DFT results

Li₄Co₃OF₈ [#8] by DFT-r2SCAN => shortest distance from F to its first shell of neighbours 1.931 Å, longest distance from F to its first shell of neighbours 2.216 Å
hcp calcium metal, started as Cmcm by DFT-PBEsol => resistivity times mean free path, ρλ (along c) 15.83 10⁻¹⁶ Ω m², energy relative to the fcc structure -1.53 meV/atom